The reaction C4H12NSi* + H2O → C4H13NOSi + H* at a full inhibitor layer of bis(dimethylamino)dimethylsilane (bound by SiMe2(NMe2)2 → SiC4H12N* + C2H6N*; 1.1 per nm²) on clean (100)-oriented TiN surface (1.78 nm² cell) was studied in RPBE//r2SCAN+rVV10 (remark: r2SCAN+rVV10 missed its lab check on layers' densities and losses; from a constrained structure, not a true saddle; its electronic state is in doubt), where its transition-state energy (relative to the separated reactants) equals 2.19 eV.
Within rev-vdW-DF2//r2SCAN+rVV10, the reaction Hf(OtBu)4 → C16H35HfO4* + H* (by C-H scission; Hf(OtBu)4 = tetrakis(tert-butoxo)hafnium) at a full inhibitor layer of butanethiol (bound by BuSH → C4H9* + S* + ½ H2; 2.7 per nm²) on bare W(110) surface (1.48 nm² cell) (remark: not checked against measurements; an unconfirmed saddle; the inhibitors move aside, over an unknown barrier) is found to have a transition-state energy (relative to the separated reactants) of 0.95 eV, an activation barrier (from the adsorbed state) of 1.75 eV and a shift of the transition-state energy by the inhibitor (inhibited less uninhibited surface, each at its best site) of 3.18 eV.
Within rev-vdW-DF2 on r2SCAN+rVV10 geometries, the reaction Si-O + H2O → Si-OH + H-O of one molecule with one Si-O bond in phosphosilicate glass with one P to eight Si (modelled as Si32P4O74) (at one 1.62 Å bond picked for a low transition state, with the attacked Si bonded to 4 O, and the leaving O to 2 Si at an angle of 132° to the bond) (remark: barely checked against measurements; the glass is a bond-switching model; probably about 0.2 eV too low, to judge by coupled cluster on molecules) is found to have a transition-state energy (relative to the free gas and the empty glass) of 0.24 eV and an activation barrier (from the molecule's lowest state beside the bond) of 0.73 eV.
The reaction Ta(NtBu)(NMe2)3 → C10H26N4Ta* + H* (by C-H scission; Ta(NtBu)(NMe2)3 = (tert-butylimido)tris(dimethylamido)tantalum) at a full inhibitor layer of aniline (bound by aniline → C6H6N* + ½ H2; 1.9 per nm²) on bare Ru(0001) surface (1.57 nm² cell) was studied in optB88-vdW//r2SCAN+rVV10 (remark: not checked against measurements), where its transition-state energy (relative to the separated reactants) equals -0.38 eV, its activation barrier (from the adsorbed state) equals 0.89 eV, its shift of the transition-state energy by the inhibitor (inhibited less uninhibited surface, each at its best site) equals 2.28 eV and its reaction energy (from the separated reactants to the adsorbed products) equals -0.87 eV.
Within HSE06-D3(BJ)//r2SCAN+rVV10, the reaction O-H* + Ru(tmm)(CO)3 → O-Ru(CO)3(tmm·H)* (Ru(tmm)(CO)3 = tricarbonyl(trimethylenemethane)ruthenium) at a full inhibitor layer of (dimethylamino)trimethylsilane (bound by SiMe3(NMe2) + H* → SiC3H9* + C2H7N; 0.7 per nm²) on methylated a-SiO2 (SiOCH model) with 2.8 Si-CH3 and 1.4 OH per nm² (1.45 nm² cell) (remark: not checked against measurements; one patch of a glass that a learned potential made; the slab may have a lower form) is found to have a transition-state energy (relative to the separated reactants) of 1.36 eV, an activation barrier (from the adsorbed state) of 1.98 eV, a shift of the transition-state energy by the inhibitor (inhibited less uninhibited surface, each at its best site) of 0.92 eV and a reaction energy (from the separated reactants to the adsorbed products) of 0.35 eV.
The reaction [C4H9O3P]H* + MoO2Cl2 → [C4H9O3P]MoO2Cl* + HCl at a full inhibitor layer of butylphosphonic acid (bound by BuPO3H2 + OH* → PC4H10O3* + H2O; 3.3 per nm²) on amorphous HfO2 surface with an OH density of 6.7 nm⁻² (1.19 nm² cell) was studied in optB88-vdW//r2SCAN+rVV10 (remark: not checked against measurements; an unconfirmed saddle; one patch of a glass that a learned potential made), where its transition-state energy (relative to the separated reactants) equals 0.04 eV and its activation barrier (from the adsorbed state) equals 0.82 eV.
The reaction Mo(CO)6 → Mo(CO)5* + CO at a full inhibitor layer of trichloro(propyl)silane (bound by Si(nPr)Cl3 + H* → SiC3H7Cl2* + HCl; 2.7 per nm²), less one molecule per cell, on amorphous Al2O3 with 7.2 OH per nm² (1.11 nm² cell) was studied in rev-vdW-DF2//r2SCAN+rVV10 (remark: not checked against measurements; an unconfirmed saddle; one patch of a glass that a learned potential made; the slab has a lower form), where its transition-state energy (relative to the separated reactants) equals 0.85 eV and its activation barrier (from the adsorbed state) equals 1.52 eV.
Within r2SCAN+rVV10, the reaction HfCp(NMe2)3 → C11H22HfN3* + H* (by C-H scission; HfCp(NMe2)3 = (cyclopentadienyl)tris(dimethylamido)hafnium) at a full inhibitor layer of ethanol (bound by EtOH → C2H5O* + ½ H2; 4.7 per nm²) on bare Cu(111) (1.48 nm² cell) (remark: not checked against measurements; the inhibitors move aside, over an unknown barrier) is found to have a transition-state energy (relative to the separated reactants) of 0.70 eV, an activation barrier (from the adsorbed state) of 1.27 eV and a shift of the transition-state energy by the inhibitor (inhibited less uninhibited surface, each at its best site) of 1.34 eV.
Within r2SCAN+rVV10, the reaction [C2H3O2]* + HfI4 → I* + [C2H3O2]HfI3 at a full inhibitor layer of acetic acid (bound by AcOH + NH2* → C2H3O2* + NH3; 4.3 per nm²) on a-Si3N4 surface bearing 4.3 NH2 groups and 4.3 NH groups per nm² (1.16 nm² cell) (remark: not checked against measurements; its edge-sharing tetrahedra may be unusually reactive; one patch of a glass that a learned potential made; the slab has a lower form) is found to have a transition-state energy (relative to the separated reactants) of 1.49 eV, an activation barrier (from the adsorbed state) of 2.90 eV, a reaction energy (from the separated reactants to the adsorbed products) of 0.24 eV and a reaction energy (from the separated reactants to the separated products) of 0.31 eV.
Within PBE0-D3(BJ) on r2SCAN+rVV10 geometries, the reaction Si-O + H2 → Si-H + H-O of one molecule with one Si-O bond in hydrogen-free a-SiOC containing 9 at.% carbon (Si42C10O64 cell) (at one 1.63 Å bond picked as typical, with the attacked Si bonded to 4 O, and the leaving O to 2 Si at an angle of 134° to the bond) (remark: barely checked against measurements; the glass is a bond-switching model; probably about 0.2 eV too low, to judge by coupled cluster on molecules) is found to have a transition-state energy (relative to the free gas and the empty glass) of 2.55 eV and an activation barrier (from the molecule's lowest state beside the bond) of 2.49 eV.
Within rev-vdW-DF2//r2SCAN+rVV10, the reaction Ru(tmm)(CO)3 → Ru(tmm)(CO)2* + CO (Ru(tmm)(CO)3 = tricarbonyl(trimethylenemethane)ruthenium) at a full inhibitor layer of bis(dimethylamino)dimethylsilane (bound by SiMe2(NMe2)2 + H* → SiC4H12N* + C2H7N; 2.0 per nm²) on amorphous TiO2 surface with an OH density of 4.1 nm⁻² (1.46 nm² cell) (remark: not checked against measurements; one patch of a glass that a learned potential made) is found to have a transition-state energy (relative to the separated reactants) of 1.50 eV, an activation barrier (from the adsorbed state) of 2.00 eV, a shift of the transition-state energy by the inhibitor (inhibited less uninhibited surface, each at its best site) of 0.45 eV, a reaction energy (from the separated reactants to the adsorbed products) of 1.31 eV and a reaction energy (from the separated reactants to the separated products) of 1.53 eV.
The reaction MoCl5 → MoCl5* (between the inhibitors) at a full inhibitor layer of 1-hexyne (bound by BuCCH → C6H9* + ½ H2; 5.9 per nm²), less one molecule per cell, on bare Mo(110) surface (1.54 nm² cell) was studied in optB88-vdW//r2SCAN+rVV10 (remark: not checked against measurements; the top may be a constrained point on the way into the layer), where its transition-state energy (relative to the separated reactants) equals -0.66 eV.
Within r2SCAN+rVV10, the reaction Si-O + H2 → Si-H + H-O of one molecule with one Si-O bond in organosilicate glass (SiCOH) with 25% of its bridges as Si-CH2-Si (Si32C16O48H32 model) (at one 1.62 Å bond picked as typical, with the attacked Si bonded to 3 O and 1 C, and the leaving O to 2 Si at an angle of 138° to the bond) (remark: barely checked against measurements; the glass is a bond-switching model; probably about 0.2 eV too low, to judge by coupled cluster on molecules) is found to have a transition-state energy (relative to the free gas and the empty glass) of 2.88 eV and an activation barrier (from the molecule's lowest state beside the bond) of 2.90 eV.
The reaction Ru(tmm)(CO)3 → Ru(tmm)(CO)2* + CO (Ru(tmm)(CO)3 = tricarbonyl(trimethylenemethane)ruthenium) at a full inhibitor layer of trimethoxy(propyl)silane (bound by Si(nPr)(OMe)3 + H* → SiC5H13O2* + CH4O; 1.6 per nm²), less one molecule per cell, on amorphous Ta2O5 surface with an OH density of 4.7 nm⁻² (1.27 nm² cell) was studied in rev-vdW-DF2//r2SCAN+rVV10 (remark: not checked against measurements; an unconfirmed saddle; one patch of a glass that a learned potential made; the slab has a lower form), where its transition-state energy (relative to the separated reactants) equals 1.03 eV, its activation barrier (from the adsorbed state) equals 1.61 eV and its shift of the transition-state energy by the inhibitor (inhibited less uninhibited surface, each at its best site) equals 0.14 eV.